DFT results

clean (100) facet of the cubic polymorph of TaN (distorted structure), N atom (bonded to 3 H, and to Ta of the surface) of intact adsorbed NH3, coverage 0.65 per nm² | r²SCAN ΔSCF on r²SCAN+rVV10 geometries (remark: its lab check passed, but had no case like this; the thin slab distorts; the surface is metastable, as it has a lower form; the slab is probably too thin, so it may be 0.4 eV off) | E_B(N 1s) (E_F = 0, calibrated to one experimental line) 401.12 eV | N 1s BE shift from the substrate signal 2.70 eV | initial-state N 1s chemical shift referenced to the substrate signal 0.75 eV | final-state term of ΔE_B(N 1s) relative to the substrate peak 1.95 eV
hydrogen-passivated Si(100)-2×1 surface with a single H on every dimer atom, N atom (in NO; bonded to O, and to 2 Si of the surface) of reacted NO (inserted into a surface Si-Si bond), coverage 0.85 per nm² | r²SCAN ΔSCF on r²SCAN+rVV10 geometries (remark: its lab check passed, but had no case like this; other products may be lower; less sure, as electrons probably drifted into a level that the hole pulls down) | N 1s BE (vs. E_vac of the adsorbate-free surface, one-point calibration to experiment) 403.82 eV
NH2/H-terminated AlN(10-10) (one NH2 on each top-layer Al, one H on each top-layer N), N atom (in H7N3Ta; bonded to 2 H and Ta; one of 2 alike) of the adsorbed product of the step N-H* + N-Ta(NH2)4* → (N)2Ta(NH2)3* + NH3 (earlier: TaCl5 binds at N-H and loses Cl as HCl, then NH3 replaces the grafted group's Cl with NH2, releasing HCl (four times)), coverage 1.08 per nm² | HSE06 ΔSCF on r²SCAN+rVV10 geometries (remark: its lab check passed, but had no case like this; one NH2 had gained or lost an atom beforehand, which the equation doesn't show; the product may have lower forms) | N 1s BE (vs. E_vac of the adsorbate-free surface, one-point calibration to experiment) 402.40 eV | N 1s BE shift from the substrate signal 1.46 eV
Ru(0001) surface with a monolayer of hydrogen adsorbed at fcc hollow sites, N atom (in C12H33HfN4, which has no bond to the surface; bonded to H, 2 C and Hf) of reacted Hf(NEtMe)4 (turned into C12H33HfN4 (with H from the slab, with no bond to the surface)), coverage 0.63 per nm² | RPBE ΔSCF on r²SCAN+rVV10 geometries (remark: its lab check passed, but had no case like this; other products may be lower; the hole is probably overscreened in this small cell) | E_B(N 1s) (E_F = 0, calibrated to one experimental line) 400.54 eV
OH-terminated m-ZrO2(-111) (4.5 bridging OH nm⁻²), N atom (in C10H31N5Ta; bonded to H, 2 C and Ta; donating an H bond to O) of reacted Ta(NMe2)5 (turned into C10H31N5Ta (with H from the slab, on O)), coverage 0.75 per nm² | HSE06 ΔSCF on r²SCAN+rVV10 geometries (remark: its lab check passed, but had no case like this; other products may be lower) | N 1s BE (vs. E_vac of the adsorbate-free surface, one-point calibration to experiment) 404.30 eV
TiN(111) with NH adsorbed at 100% of the lattice positions that the next N atoms would occupy, N atom (in C6H18N3Zr; bonded to 2 C and Zr; accepting an H bond from N; one of 3 alike) of the adsorbed product of the step N-H* + Zr(NMe2)4 → N-Zr(NMe2)3* + HNMe2, coverage 1.08 per nm² | RPBE ΔSCF on r²SCAN+rVV10 geometries (remark: its lab check passed, but had no case like this; an idealized termination; the product may have lower forms; the hole is probably overscreened in this small cell) | E_B(N 1s) (E_F = 0, calibrated to one experimental line) 397.98 eV | N 1s BE shift from the substrate signal 0.77 eV
OH-terminated m-HfO2(-111) (terminal OH: 2.3 nm⁻², bridging OH: 2.3 nm⁻²), N atom (in C9H17N2Zr; bonded to 2 C and Zr, and to Hf of the surface; one of 2 alike) of the adsorbed product of the step O-H* + ZrCp(NMe2)3 → O-Zr(C5H5)(NMe2)2* + HNMe2, coverage 0.76 per nm² | r²SCAN ΔSCF on r²SCAN+rVV10 geometries (remark: its lab check passed, but had no case like this; the product may have lower forms) | N 1s BE (vs. E_vac of the adsorbate-free surface, one-point calibration to experiment) 403.02 eV
HfO2 on Si(001), added N atom (bonded to 3 Si at 1.83 to 1.84 Å; 1.2 Å into the Si from the interface) at a Si dangling bond (backed by three Si) with N in place of the Si (charge 0; 1.2 Å into the Si from the interface) in a stack | PBEsol ΔSCF on HSE06 geometries (remark: atoms' shifts narrowly missed their lab check; one small model of the interface) | N 1s BE (vs. Si VBM, calibrated to one measured peak) 397.34 eV
bare β-Si3N4(0001), surface N atom (bonded to 2 Si, and to Si of the adsorbate; 0.2 Å below the adsorbate-free surface's top heavy atom; N-Si 1.73 to 1.74 Å, N-adsorbate Si 1.76 Å) beside reacted Si2H6 (split into SiH2 (on N and Si), H (on Si) and SiH3 (on N and Si)), coverage 0.67 per nm² | HSE06 ΔSCF on r²SCAN+rVV10 geometries (remark: its lab check passed, but had no case like this; the surface is metastable, as it has a lower form; other products may be lower) | N 1s BE (vs. E_vac of the adsorbate-free surface, one-point calibration to experiment) 402.99 eV | N 1s BE shift from the substrate signal 0.33 eV
bare Cu(111), N atom (bonded to H, C and Si, and to Cu of the surface) of intact adsorbed SiH2(NHtBu)2, coverage 0.67 per nm² | PBEsol ΔSCF on r²SCAN+rVV10 geometries (remark: its lab check passed, but had no case like this) | E_B(N 1s) (E_F = 0, calibrated to one experimental line) 398.61 eV
bare GaN(10-10) surface, N atom (bonded to 2 C and Ti, and to Ga of the surface; one of 2 alike) of intact adsorbed Ti(NMe2)4, coverage 1.01 per nm² | r²SCAN ΔSCF on r²SCAN+rVV10 geometries (remark: its lab check passed, but had no case like this; partly dissociated, with a bond stretched by over 18%) | N 1s BE (vs. E_vac of the adsorbate-free surface, one-point calibration to experiment) 403.54 eV | N 1s BE shift from the substrate signal 1.75 eV | initial-state N 1s chemical shift referenced to the substrate signal 0.91 eV | final-state term of ΔE_B(N 1s) relative to the substrate peak 0.84 eV
fluorinated wurtzite ZnO(10-10), with 11.9 F per nm², N atom (bonded to 2 C and Si) of intact adsorbed SiMe2(NMe2)2, coverage 0.75 per nm² | r²SCAN ΔSCF on r²SCAN+rVV10 geometries (remark: its lab check passed, but had no case like this; the surface is metastable, as it has a lower form; a bond of the surface opens) | N 1s BE (vs. E_vac of the adsorbate-free surface, one-point calibration to experiment) 405.17 eV
amorphous SiO2 after drying, with 1.4 free OH/nm² and exposed, strained Si centers, N atom (bonded to 2 C and Sn; one of 2 alike) of intact adsorbed Sn(NMe2)4, coverage 0.69 per nm² | PBEsol ΔSCF on r²SCAN+rVV10 geometries (remark: its lab check passed, but had no case like this; one small patch, and a learned potential made the glass; the surface is metastable, as it has a lower form) | N 1s BE (vs. E_vac of the adsorbate-free surface, one-point calibration to experiment) 404.46 eV
TiN(111)/o-Hf0.5Zr0.5O2/TiN(111) capacitor with 5.6 excess O atoms/nm², N atom (bonded to 5 Ti at 2.05 to 2.16 Å and 1 La at 2.42 Å; bonded to the added La; 1.1 Å into the electrode from the electrode's outer plane that the polarization points towards) at La on Ti's site (0.3 Å outside the electrode's outer plane that the polarization points towards) in a stack | r²SCAN ΔSCF (remark: atoms' shifts narrowly missed their lab check; one small model of the interface; the oxide has a head-to-head domain wall) | N 1s core-electron binding energy (CEBE) from the Fermi level, with one-line calibration to experiment 397.13 eV | ΔE_B(N 1s) relative to the electrode-interior average without the defect 0.15 eV
bare InAs(110) surface, N atom (in C2H6N; bonded to 2 C, and to In of the surface) of the adsorbed product of the step Hf(NMe2)4 → Hf(NMe2)3* + NMe2*, coverage 0.64 per nm² | r²SCAN ΔSCF on r²SCAN+rVV10 geometries (remark: its lab check passed, but had no case like this; the product may have lower forms) | N 1s BE (vs. E_vac of the adsorbate-free surface, one-point calibration to experiment) 401.61 eV
clean Ge(100)-p(2×2) surface with asymmetric dimers, N atom (bonded to 3 H, and to Ge of the surface) of intact adsorbed NH3, coverage 0.78 per nm² | HSE06 ΔSCF on r²SCAN+rVV10 geometries | N 1s BE (vs. E_vac of the adsorbate-free surface, one-point calibration to experiment) 406.16 eV
OH/H-terminated Si0.5Ge0.5(100) (OH on Si and H on Ge of each dimer, alternating sides along the row), N atom (in N2, which has no bond to the surface; bonded to N; accepting an H bond from O; one of 2 alike) of reacted N2O (split into N2 (with no bond to the surface) and O (on Si)), coverage 0.82 per nm² | HSE06 ΔSCF on r²SCAN+rVV10 geometries (remark: one random arrangement of the alloy; other products may be lower; less sure, as electrons probably drifted into a level that the hole pulls down; a charge-transfer final state, so the main line may lie higher) | N 1s BE (vs. E_vac of the adsorbate-free surface, one-point calibration to experiment) 406.14 eV
hydroxylated (0001) surface of α-Al2O3 with a bridging OH density of 15.3 nm⁻², N atom (in a molecule with no bond to the surface; bonded to C and Mo; one of 2 alike) of intact adsorbed Mo(NtBu)2(NMe2)2, coverage 0.73 per nm² | PBEsol ΔSCF on r²SCAN+rVV10 geometries (remark: its lab check passed, but had no case like this) | N 1s BE (vs. E_vac of the adsorbate-free surface, one-point calibration to experiment) 401.63 eV
amorphous Ta2O5 surface with OH at an areal density of 4.7 nm⁻², N atom (in C4H13N2OTi; bonded to 2 C and Ti, and to Ta of the surface) of the adsorbed product of the step O-Ti(NMe2)3* + H2O → O-Ti(NMe2)2(OH)* + HNMe2 (earlier: Ti(NMe2)4 binds at O-H and loses NMe2 as HNMe2), coverage 0.79 per nm² | r²SCAN ΔSCF on r²SCAN+rVV10 geometries (remark: its lab check passed, but had no case like this; one small patch, and a learned potential made the glass; the surface is metastable, as it has a lower form; the product may have lower forms) | N 1s BE (vs. E_vac of the adsorbate-free surface, one-point calibration to experiment) 402.58 eV
Al(111) (clean surface), N atom (in N2, which has no bond to the surface; bonded to N; one of 2 alike) of reacted N2O (split into N2 (with no bond to the surface) and O (on Al)), coverage 0.91 per nm² | r²SCAN ΔSCF on r²SCAN+rVV10 geometries (remark: its lab check passed, but had no case like this; other products may be lower; a charge-transfer final state, so the main line may lie higher) | E_B(N 1s) (E_F = 0, calibrated to one experimental line) 400.63 eV
hydroxylated anatase TiO2(001), with 4.7 terminal OH per nm², N atom (bonded to 2 C, and to Ti of the surface) of intact adsorbed pyridine, coverage 0.78 per nm² | HSE06 ΔSCF on r²SCAN+rVV10 geometries (remark: the real surface's full reconstruction is left out) | N 1s BE (vs. E_vac of the adsorbate-free surface, one-point calibration to experiment) 405.11 eV
TiN(001)/a-ZrO2/TiN(001) (+5.2 O/nm²), N atom (bonded to 6 Ti at 2.12 to 2.27 Å; 2.9 Å from the defect's centre; 2.2 Å into the electrode from the electrode's outer plane) at O on N's site (in the electrode's outer plane) in a stack | PBEsol ΔSCF on r²SCAN geometries (remark: atoms' shifts narrowly missed their lab check; one small model of the interface) | N 1s core-electron binding energy (CEBE) from the Fermi level, with one-line calibration to experiment 397.19 eV | ΔE_B(N 1s) relative to the electrode-interior average without the defect -0.30 eV | initial-state component of the N 1s binding-energy shift, referenced to the average peak position inside the electrode in the defect-free structure -0.25 eV | N 1s CLS, final-state part (ref. electrode interior mean, no defect) -0.05 eV